First-principles data

alpha-Al2O3 (R-3c), P on O's site, in its lowest form at each charge by HSE06 (remark: not checked against measurements) => relaxation volume (charge +1, Fermi level at the valence band top) 16.2 Å³, relaxation volume (charge +1, Fermi level at the conduction band bottom) 24.4 Å³, slope of the formation energy with tensile biaxial strain in the (001) plane (charge +1, Fermi level at the valence band top) -378 meV/%, slope of the formation energy with tensile strain under uniaxial stress along [100] (charge +1, Fermi level at the valence band top, minimum over orientations) -152 meV/%, slope of the formation energy with tensile strain under uniaxial stress along [100] (charge +1, Fermi level at the valence band top, maximum over orientations) -107 meV/%
diamond cubic elemental silicon, C–In complex (Cᵢ–In_Si), minimum-energy configuration at every charge state by DD-r2SCAN => relaxation volume (charge -1, Fermi level at the valence band top) 18.1 Å³, relaxation volume (charge -1, Fermi level at the conduction band bottom) 20.8 Å³, slope of the formation energy with tensile biaxial strain in the (001) plane (charge -1, Fermi level at the valence band top, minimum over orientations) -231 meV/%, slope of the formation energy with tensile biaxial strain in the (001) plane (charge -1, Fermi level at the valence band top, maximum over orientations) 37 meV/%, slope of the formation energy with tensile strain under uniaxial stress along [110] (charge -1, Fermi level at the valence band top, minimum over orientations) -152 meV/%, slope of the formation energy with tensile strain under uniaxial stress along [110] (charge -1, Fermi level at the valence band top, maximum over orientations) 75 meV/%